- NF3 on fluorinated α-Al2O3(0001) with 15.3 bridging F/nm², non-dissociative adsorption, θ = 0.73 nm⁻²: RPBE-D3//r2SCAN+rVV10 (remark: not checked against measurements) adsorption energy (negative if bound) -0.09 eV
- acetic acid adsorbed on a free monolayer of MoS2, non-dissociative adsorption, θ = 0.72 nm⁻²: RPBE-D3//r2SCAN+rVV10 (remark: not checked against measurements) adsorption energy (negative if bound) -0.29 eV
- tmeda adsorbed on Si-terminated CoSi2(111) precovered with 2.7 Co per nm², 1.12 nm² cell, tmeda: tetramethylethylenediamine: rev-vdW-DF2 (remark: this method missed its lab check on clean surfaces) adsorption energy E_ads (negative = bound) -2.27 eV, adsorption energy penalty vs. the clean surface (positive = weaker binding) -0.63 eV
- CO2 on a Si(100)-(2×1) slab whose dimer atoms each carry one H, non-dissociative adsorption, θ = 0.85 nm⁻²: r2SCAN+rVV10 (remark: not checked against measurements; at best metastable, as a reacted form is lower in r2SCAN+rVV10) adsorption energy (negative if bound) -0.18 eV
- N2O adsorbed on Ru(0001) precovered with 1.3 hfac per nm², 1.59 nm² cell, hfac: hexafluoroacetylacetonate: optB88-vdW//rev-vdW-DF2 (remark: the same calculation in rev-vdW-DF2 missed its lab check on clean surfaces) adsorption energy E_ads (negative = bound) -1.18 eV
- MgCp2 adsorbed on hydroxylated monoclinic HfO2(-111), with 2.3 terminal OH and 2.3 bridging OH per nm², non-dissociative adsorption, θ = 0.76 nm⁻²: rev-vdW-DF2//r2SCAN+rVV10 (remark: not checked against measurements; partly dissociated, with a bond stretched by over 18%) adsorption energy (negative if bound) -1.40 eV
- Ta(NMe2)5 adsorbed on chlorinated rutile TiO2(110), with 2.6 terminal Cl and 2.6 bridging Cl per nm², non-dissociative adsorption, θ = 0.87 nm⁻²: RPBE-D3//r2SCAN+rVV10 (remark: not checked against measurements; the gap nearly closes, so it's sensitive to the cell and method; depends on the slab's thickness) adsorption energy (negative if bound) -1.28 eV
- SiMe3Cl adsorbed on β-Si3N4(0001) with 6.0 NH2 and 6.0 NH per nm², non-dissociative adsorption, θ = 0.67 nm⁻²: RPBE-D3//r2SCAN+rVV10 (remark: not checked against measurements) adsorption energy (negative if bound) -0.47 eV
- WCl5 adsorbate on non-crystalline SiO2 with an areal density of 4.1 OH groups per nm², non-dissociative adsorption, θ = 0.69 nm⁻²: RPBE-D3//r2SCAN+rVV10 (remark: the same calculation in r2SCAN+rVV10 missed its lab check; one small patch, and a learned potential made the glass; the surface is metastable, as it has a lower form) adsorption energy (negative if bound) -0.92 eV
- HfCp2Cl2 adsorbed on Mo(110), with half a layer of O in threefold hollows (2×1), non-dissociative adsorption, θ = 0.89 nm⁻²: rev-vdW-DF2 (remark: not checked against measurements) adsorption energy (negative if bound) -1.56 eV
- HF on Al/Ir-terminated IrAl(110): rev-vdW-DF2 (remark: this method missed its lab check) adsorption energy E_ads (negative = bound) -0.27 eV
- Al(CH3)3 adsorbed on Al-terminated RuAl(100) precovered with 2.5 acac per nm², 1.61 nm² cell, acac: acetylacetonate: r2SCAN+rVV10//rev-vdW-DF2 (remark: the same calculation in rev-vdW-DF2 missed its lab check on clean surfaces) adsorption energy E_ads (negative = bound) -1.72 eV
- AlH3 adsorbed on Al-terminated θ-CuAl2(001): optB88-vdW//rev-vdW-DF2 (remark: the same calculation in rev-vdW-DF2 missed its lab check) adsorption energy E_ads (negative = bound) -1.92 eV, formation energy relative to Al(s) and H2(g) -0.71 eV
- NH3 adsorbed on bare Cu2O(111), coverage 0.81 per nm², intact: r2SCAN+rVV10 in VASP adsorption energy (negative if bound) -1.62 eV
- iPrOH adsorbed on Co(0001), with a full layer of H in fcc hollows, non-dissociative adsorption, θ = 1.19 nm⁻²: r2SCAN+rVV10 (remark: not checked against measurements) adsorption energy (negative if bound) -0.38 eV
- NH3 adsorbed on TiN(111), with a full layer of F in the places of the next N, coverage 1.08 per nm², intact: rev-vdW-DF2 (remark: not checked against measurements; an idealized termination) adsorption energy (negative if bound) -0.12 eV